Calculated properties

crystal & case & functional & remark & N 1s XPS peak position on a binding-energy scale zeroed at the adsorbate-free surface's vacuum level and calibrated with one measured line [eV] \\
\hline
Si(100)(2×1) with 0.5 ML NH$_2$ and 0.5 ML H paired on each dimer, with NH$_2$ confined to one side of the row & surface N atom (bonded to H and Si, and to Hf of the adsorbate; level with the adsorbate-free surface's top heavy atom) beside the adsorbed product of the step N-H* + HfCl4 → N-HfCl3* + HCl, adsorption density 0.85 nm⁻² & r²SCAN ΔSCF on r²SCAN+rVV10 geometries & its lab check passed, but had no case like this; the product may have lower forms & 401.26 \\